Q: What does DD-r²SCAN give for P_C–P_Si in 4H-SiC (on the hexagonal site of C and the quasi-cubic site of Si, net spin 1 μB at charge +1 and 0 μB at charge 0) (remark: one charge is never the lowest (negative U); such values missed their lab check)?
A: The Eem^vert (e⁻ capture, initial q = +1) is 0.24 eV, the vertical excitation energy from the defect level to the CBM, initial charge state 0 is 1.72 eV, the vertical emission energy for radiative capture of a hole by the defect in charge state 0 is 1.78 eV and the vertical photoionisation energy for hole release from charge state +1 is 3.26 eV.

Q: What does r²SCAN give for substitutional vanadium on the Mg site in MgO (net spin 0 μB at charge +3 and 1 μB at charge +2) (remark: such energies were too low in their lab check)?
A: The Eem^vert (e⁻ capture, initial q = +3) is 4.46 eV and the vertical photoionisation energy for hole release from charge state +3 is 1.23 eV.